{"formula": "mixed-valence perovskite CsAuBr3", "xc": "HSE06@PBE", "theoretical minimum direct energy gap [eV]": 1.080, "observed": "optical gap 1.6 eV (distorted perovskite, optical reflectivity)"}